Computed values

amorphous InGaZnO4 (cooled at 3 K/ps), Zn atom (neighbours O at 1.95, 1.98, 1.98 and 1.99 Å; H at 1.94 Å; nearest metal Ga at 2.95 Å; 1.94 Å from the defect) at interstitial H (charge 0; as H on metal; nearest metals Zn at 1.8 Å, Zn at 1.9 Å, Ga at 2.5 Å, Zn at 2.8 Å and Ga at 3.2 Å) by LAK on r²SCAN geometries (remark: a learned potential made the glass; the structure isn't a minimum in HSE06; this form is never the stable one in HSE06) → net s spin on the atom (in its PAW sphere) -0.006 electrons, net p spin on the atom (in its PAW sphere) -0.002 electrons, net d spin on the atom (in its PAW sphere) 0.060 electrons